orthorhombic La<sub>2</sub>YIrO<sub>7</sub> (Ama2, No. 40) by DFT (r2SCAN) => average bond length from Y to its 4 closest atoms 2.280 Å
orthorhombic YBiO<sub>2</sub>Se (Cmcm, No. 63) by hybrid DFT (HSE06) => average bond length from Y to its 4 closest atoms 2.253 Å
orthorhombic Ca<sub>5</sub>YAg<sub>3</sub> (Amm2, No. 38) by DFT (r2SCAN) => average bond length from Y to its 4 closest atoms 3.274 Å